DFT results

one added water molecule (whole or as two hydroxyls) in amorphous In-Ga oxide (In:Ga = 1:2), at a site beside a void where it rests at charge 0 as two hydroxyls, with O bonded to Ga at 1.85 Å, Ga at 1.87 Å, and O bonded to In at 2.18 Å, In at 2.22 Å, Ga at 2.25 Å / HSE (remark: a learned potential made the glass; not checked against measurements, and a related check on crystals missed; one site in one model) / energy as two hydroxyls less that as the whole molecule -0.47 eV
incorporated water (one molecule, as H2O or two hydroxyls) in amorphous In-Ga-Zn-O with [In]:[Ga]:[Zn] = 5:1:6, at a site beside a void where it rests at charge 0 as a whole molecule, with O bonded to Zn at 2.05 Å, Zn at 2.29 Å / HISS (remark: a learned potential made the glass; not checked against measurements, and a related check on crystals missed; one site in one model) / energy as two hydroxyls less that as the whole molecule 0.03 eV
incorporated water (one molecule, as H2O or two hydroxyls) in amorphous In-Ga-Zn-O with [In]:[Ga]:[Zn] = 1:3:2, at a site beside a void where it rests at charge 0 as two hydroxyls, with O bonded to Zn at 2.03 Å, Zn at 2.07 Å, In at 2.17 Å, and O bonded to Zn at 1.98 Å, Ga at 2.03 Å / HSE06 (relaxed in HSE06) (remark: a learned potential made the glass; not checked against measurements, and a related check on crystals missed; one site in one model; includes a lasting rearrangement of the glass) / energy as two hydroxyls less that as the whole molecule -0.33 eV
incorporated water (one molecule, as H2O or two hydroxyls) in amorphous In-Ga-Zn-O with [In]:[Ga]:[Zn] = 1:4:1, at a site beside a void where it rests at charge 0 as a whole molecule, with O bonded to In at 2.24 Å / HSE06 (relaxed in HSE06) (remark: a learned potential made the glass; not checked against measurements, and a related check on crystals missed; one site in one model) / energy as two hydroxyls less that as the whole molecule 0.02 eV
one extra H2O molecule (intact or dissociated into two OH groups) in low-density a-InGaZnO4 (5.24 g/cm³), at a site beside a void where it rests at charge 0 as two hydroxyls, with O bonded to Zn at 2.04 Å, In at 2.21 Å, Zn at 2.27 Å, and O bonded to Zn at 1.98 Å, In at 2.15 Å / HSE06 (relaxed in HSE06) (remark: a learned potential made the glass; not checked against measurements, and a related check on crystals missed; one site in one model) / energy as two hydroxyls less that as the whole molecule -0.46 eV
incorporated water (one molecule, as H2O or two hydroxyls) in amorphous In-Ga-Zn-O with [In]:[Ga]:[Zn] = 10:1:1, at a site beside a void where it rests at charge 0 as two hydroxyls, with O bonded to Zn at 2.11 Å, In at 2.16 Å, In at 2.26 Å, and O bonded to Zn at 2.10 Å, In at 2.14 Å, In at 2.39 Å / HISS (remark: a learned potential made the glass; not checked against measurements, and a related check on crystals missed; one site in one model; includes a lasting rearrangement of the glass) / energy as two hydroxyls less that as the whole molecule -1.00 eV
incorporated water (one molecule, as H2O or two hydroxyls) in amorphous In-Ga-Zn-O with [In]:[Ga]:[Zn] = 1:2:1, mean over near-void sites / HISS (remark: a learned potential made the glass; not checked against measurements, and a related check on crystals missed) / energy as two hydroxyls less that as the whole molecule -0.53 eV
one added water molecule (whole or as two hydroxyls) in amorphous In-Ga-Zn oxide (In:Ga:Zn = 3:1:2), at a site beside a void where it rests at charge 0 as two hydroxyls, with O bonded to Ga at 1.86 Å, Zn at 2.02 Å, and O bonded to In at 2.11 Å, In at 2.33 Å / HISS (remark: a learned potential made the glass; not checked against measurements, and a related check on crystals missed; one site in one model) / energy as two hydroxyls less that as the whole molecule -0.94 eV